Si(100)-(2×1)-H with singly H-terminated dimer atoms, reaction Si-H* + BCl3 → Si-BCl2* + HCl (ligand exchange on a hydrogen-ended surface), 1.18 nm² cell
functional: transition-state theory on HSE06-D3(BJ)//r²SCAN+rVV10
remark: not checked against measurements
common logarithm of the barrier-crossing frequency per free site, in s⁻¹, from the gas at 1 Torr and 100 °C: -13.0
common logarithm of the barrier-crossing frequency per free site, in s⁻¹, from the gas at 1 Torr and 200 °C: -9.9
common logarithm of the barrier-crossing frequency per free site, in s⁻¹, from the gas at 1 Torr and 300 °C: -7.8
common logarithm of the barrier-crossing frequency per free site, in s⁻¹, from the gas at 1 Torr and 400 °C: -6.3
log₁₀ of the first-order rate constant for reaction from the adsorbed state, in s⁻¹, at 100 °C: -6.6
log₁₀ of the first-order rate constant for reaction from the adsorbed state, in s⁻¹, at 200 °C: -2.6

a-SiO2 slab carrying 1.4 free OH per nm² of surface, etch step (*O)3Si(OH) + HCl(g) → (*O)3SiCl + H2O(g) (HCl replacing OH), at the Si that starts bonded to O at 1.62, O at 1.64, O at 1.64 and O at 1.66 Å, whose 1.62 Å bond breaks, 1.45 nm² cell
functional: transition-state theory on rev-vdW-DF2//r²SCAN+rVV10
remark: r2SCAN+rVV10 missed its lab check on barriers; one patch of a glass that a learned potential made; one site of one small amorphous model; other bonds change too; the surface is metastable, as it has a lower form
log10 of the elementary-step rate per free surface site in s⁻¹ from the gas at p = 1 Torr and T = 25 °C: -11.8
log10 of the elementary-step rate per free surface site in s⁻¹ from the gas at p = 1 Torr and T = 250 °C: -5.9
log10 of the elementary-step rate per free surface site in s⁻¹ from the gas at p = 1 Torr and T = 600 °C: -2.8
base-10 logarithm of the first-order rate constant in s⁻¹ for reaction of the adsorbed reactant at 25 °C: -7.5
base-10 logarithm of the first-order rate constant in s⁻¹ for reaction of the adsorbed reactant at 250 °C: 0.7
base-10 logarithm of the first-order rate constant in s⁻¹ for reaction of the adsorbed reactant at 600 °C: 5.1

otherwise H-covered Si(001) with a (2×1) reconstruction, reaction SnH4(g) → SnH3* + H* (dissociative adsorption) at the two atoms of one dimer (bare Ge and bare Ge), 2.36 nm² cell
functional: transition-state theory on ωB97M-V//r²SCAN+rVV10 with a CCSD(T) cluster correction
remark: r2SCAN+rVV10 missed its lab check on barriers
common logarithm of the barrier-crossing frequency per free site, in s⁻¹, from the gas at 1 Torr and 400 °C: 4.2
common logarithm of the barrier-crossing frequency per free site, in s⁻¹, from the gas at 1 Torr and 600 °C: 3.9
common logarithm of the barrier-crossing frequency per free site, in s⁻¹, from the gas at 1 Torr and 800 °C: 3.7
common logarithm of the barrier-crossing frequency per free site, in s⁻¹, from the gas at 1 Torr and 1000 °C: 3.6
log₁₀ of the first-order rate constant for reaction from the adsorbed state, in s⁻¹, at 400 °C: 10.9
log₁₀ of the first-order rate constant for reaction from the adsorbed state, in s⁻¹, at 600 °C: 11.2

β-Si3N4(0001) substrate with reactive-site densities of 6.0 NH2/nm² and 6.0 NH/nm², reaction N-H* + HfI4 → N-HfI3* + HI (first ligand exchange), 1.50 nm² cell
functional: transition-state theory on r²SCAN+rVV10
remark: this method missed its lab check on barriers; a lower path may exist; the products lie above the transition state
common logarithm of the barrier-crossing frequency per free site, in s⁻¹, from the gas at 1 Torr and 400 °C: 3.5

(2×1)-reconstructed Ge(100) carrying one Cl on every dimer atom, etch step H(g) → H (on its neighbour Ge), with the surface's Ge-Ge parted (the first reaction of H• near the Ge-Ge back bond of (*Ge)2GeCl2; once the site has reacted with 1 Cl2), 1.28 nm² cell
functional: transition-state theory on HSE06-D3(BJ)//r²SCAN+rVV10 with a ωB97M-V cluster correction
remark: r2SCAN+rVV10 missed its lab check on barriers; a lower path may exist; another bond may react more easily; includes the strain of a crowded layer; semilocal DFT tends to lower or remove radicals' barriers; the saddle may be that of another motion
log10 of the gas-surface reaction rate per open site in s⁻¹ at 1 Torr and 25 °C, gas phase as the initial state: 3.5
log10 of the gas-surface reaction rate per open site in s⁻¹ at 1 Torr and 250 °C, gas phase as the initial state: 4.3
log10 of the gas-surface reaction rate per open site in s⁻¹ at 1 Torr and 600 °C, gas phase as the initial state: 4.8